formula, system, method, remark, result
a free-standing (100) film of 6 cation layers cut from monoclinic (P21/c) ZrO2, "1×2 cell, bare", HSE06 on r2SCAN+rVV10 geometries, not checked against measurements; the k-mesh can miss a band edge, ionisation energy (mean of both faces) 8.25 eV; electron affinity averaged over both surfaces 3.26 eV; theoretical band gap (counting any surface states) 4.99 eV
a free-standing (011) film of 8 cation layers cut from monoclinic (P21/c) HfO2, with 4 H2O taken up on each face per 37 Å² cell, one-shot HSE06 on r2SCAN+rVV10 orbitals and geometries, not checked against measurements; some molecules are loosely bound and turn easily; sensitive to the arrangement of H; the k-mesh can miss a band edge, ionisation energy (mean of both faces) 5.99 eV
a free-standing (001) film of 6 cation layers cut from monoclinic (P21/c) Hf0.5Zr0.5O2, "Hf and Zr in alternate planes, with 1 × (O replaced by 2 F) on each face per 27 Å² cell", r2SCAN+rVV10, the same calculation in HSE06 missed its lab check; the k-mesh can miss a band edge, IE from the bulk valence band edge (higher-E_vac face) 7.72 eV; E_vac − E_VBM(bulk) on the side with the lower vacuum level 7.65 eV